cobalt disilicide in Fm-3m, argon trapped by the silicon vacancy, Ar coordination: 4 Co + 6 Si
functional: r2SCAN meta-GGA
minimum Ar-Co distance: 2.38 Å
minimum Ar-Si distance: 2.83 Å
distance from Ar to the nearest ideal Si lattice site (vacant): 0.00 Å